DFT results

monoclinic Pt5Ge2 (001) surface (C2/c, No. 15), 11.1 Å thick film | DFT-PBEsol | surface energy: 1.86 J/m²
SrAu2SiSe4 (I222), (100) surface, 9.8 Å film | PET-OMAD-S (machine-learned potential) | surface energy: 0.53 J/m²
Cs2AgFeCl6 (Fm-3m), (110) surface, 7.1 Å film | AM05 (remark: not the ground state; doubtful: it includes the strain energy of another functional's geometry) | surface energy: 0.18 J/m²
orthorhombic MnFe2Ni3 (110) surface (Amm2, No. 38), 3.7 Å thick film | DFT (r2SCAN) | surface energy: 2.31 J/m²
monoclinic PtNi2 (100) surface (C2/m, No. 12), 3.9 Å thick film | hybrid DFT (HSE06) (remark: doubtful: it includes the strain energy of another functional's geometry) | surface energy: 1.57 J/m²
hcp Ca (0001) surface, 16.0 Å thick film | DFT (r2SCAN) | surface energy: 0.50 J/m²
monoclinic ordered In0.6Al0.4As0.2Sb0.8 (100) surface (C2, No. 5), 5.0 Å thick film | DFT (LDA) (remark: doubtful: it includes the strain energy of another functional's geometry) | surface energy: 0.85 J/m²
tetragonal HfTaC2 (100) surface (P4/nmm, No. 129), 9.6 Å thick film | hybrid DFT (HSE06) (remark: doubtful: it includes the strain energy of another functional's geometry) | surface energy: 3.67 J/m²
tetragonal ordered Sr0.8Ca0.2O (001) surface (I4/m, No. 87), 7.6 Å thick film | N12-SX (remark: doubtful: it includes the strain energy of another functional's geometry) | surface energy: 0.57 J/m²
RuNi2Cu (R3m), (11-20) surface, 7.7 Å film | BLYP (remark: doubtful: it includes the strain energy of another functional's geometry) | surface energy: 1.74 J/m²
monoclinic AuSn4Sb (001) surface (C2/c, No. 15), 5.9 Å thick film | HISS (remark: doubtful: it includes the strain energy of another functional's geometry) | surface energy: 0.24 J/m²
CuGePSe (R3m), (11-20) surface, 9.6 Å film | DFT-PBEsol | surface energy: 0.59 J/m²
TaRh2Al (P4/mmm), (110) surface, 6.1 Å film | r²SCAN+SOC | surface energy: 2.55 J/m²
YB2C (Pbam), (100) surface, 6.7 Å film | hybrid DFT (HSE06) (remark: doubtful: it includes the strain energy of another functional's geometry) | surface energy: 2.51 J/m²
IrRhNi2 (I-4m2), (100) surface, 7.2 Å film | SevenNet-0 (machine-learned potential) | surface energy: 2.14 J/m²
monoclinic HfO2 (110) surface, 7.2 Å thick film | SevenNet-l3i5 (machine-learned potential) | surface energy: 1.26 J/m²
Zr6SiSb2 (P-62m), (10-10) surface, 19.5 Å film | DFT (r2SCAN) | surface energy: 1.53 J/m²
cubic ScHfIrCo (110) surface (F-43m, No. 216), 9.0 Å thick film | BEEF-vdW (remark: doubtful: it includes the strain energy of another functional's geometry) | surface energy: 1.83 J/m²
monoclinic BaIn3Bi2 (001) surface (C2/m, No. 12), 7.9 Å thick film | rev-vdW-DF2 | surface energy: 0.41 J/m²
tetragonal IrPtNi3Al5 (110) surface (P4mm, No. 99), 4.1 Å thick film | SevenNet-0 (machine-learned potential) | surface energy: 1.47 J/m²
Cs2KRhCl6 (Fm-3m), (110) surface, 14.9 Å film | DFT (LDA) (remark: doubtful: it includes the strain energy of another functional's geometry) | surface energy: 0.24 J/m²
monoclinic V2Pd5 (110) surface (C2/c, No. 15), 8.7 Å thick film | hybrid DFT (HSE06) (remark: doubtful: it includes the strain energy of another functional's geometry) | surface energy: 1.37 J/m²
trigonal K2MgCoH6 (11-20) surface (P-3m1, No. 164), 8.6 Å thick film | PET-OMat-S (machine-learned potential) | surface energy: 0.16 J/m²
cubic TiAuZn2 (110) surface (F-43m, No. 216), 11.0 Å thick film | rev-vdW-DF2 (remark: doubtful: it includes the strain energy of another functional's geometry) | surface energy: 1.40 J/m²
hexagonal LuPtSn (10-10) surface (P-62m, No. 189), 19.1 Å thick film | hybrid DFT (HSE06) (remark: doubtful: it includes the strain energy of another functional's geometry) | surface energy: 1.45 J/m²
tetragonal Ti4NbN4 (100) surface (I4/m, No. 87), 6.7 Å thick film | DFT-PBEsol | surface energy: 2.54 J/m²
tetragonal MgTi2Mo (110) surface (P4/mmm, No. 123), 4.5 Å thick film | optPBE-vdW | surface energy: 1.70 J/m²
monoclinic Sr6GeN2 (110) surface (C2/m, No. 12), 9.5 Å thick film | DFT (r2SCAN) | surface energy: 0.43 J/m²
monoclinic Ta4CN (010) surface (C2/m, No. 12), 4.6 Å thick film | r²SCAN+D3(BJ) | surface energy: 3.67 J/m²
tetragonal Ag5SF4 (100) surface (I4/m, No. 87), 7.8 Å thick film | DFT-PBEsol | surface energy: 0.41 J/m²
Ni3Sn2Sb (Cmcm), (110) surface, 11.8 Å film | HSEsol (remark: doubtful: it includes the strain energy of another functional's geometry) | surface energy: 1.45 J/m²
tetragonal ZnAl3 (110) surface (P4/mmm, No. 123), 6.0 Å thick film | r²SCAN+D3(BJ)-ATM | surface energy: 1.24 J/m²